Simulation summary

[DFT-HSE06] V_O + S near the interface of amorphous Al2O3 on beta-Ga2O3(-201), distance into β-Ga2O3 from interface 1: 1.1 Å (remark: one site in one model; this method missed its lab check): isotropic S-33 hyperfine coupling of the atom with the most spin (charge state +1) = 51.0 MHz